Computed values

Be2Si2As3P in C2 was studied in r2SCAN meta-GGA, where its calculated least direct gap equals 1.34 eV.